formula & space group & functional & real dielectric function ε$_{1}$(633 nm) & dielectric loss factor ε″ at 633 nm wavelength \\
\hline
Ta3Nb2Au & P4/mmm & r²SCAN & -6.9 & 16 \\
AuInGa & P4/nmm & r²SCAN & -4.6 & 29 \\
IrCuSn$_{4}$ & I4/mcm & r²SCAN & 7.3 & 33 \\
NiAu$_{2}$ & I4/mmm & r²SCAN & -11 & 19 \\
MnRhAs & P-62m & r²SCAN & 8.6 & 16 \\
HfZrZn$_{3}$ & Cmcm & r²SCAN & 0.06 & 13 \\
TaAu$_{3}$ & Pmmn & r²SCAN & 2.8 & 21 \\
V$_{2}$Ni$_{9}$As & P4/mmm & r²SCAN & -6.8 & 40 \\
ScMgZrPd & P4mm & r²SCAN & -7.9 & 18 \\
YSc4Pd5 & P4/mmm & r²SCAN & -5.4 & 6.1 \\
SrMgPt$_{2}$In & I-4m2 & r²SCAN & -2.9 & 11 \\
La$_{6}$Sb$_{2}$AsSe$_{3}$ & C2/m & r²SCAN+rVV10 & 7.5 & 4.0 \\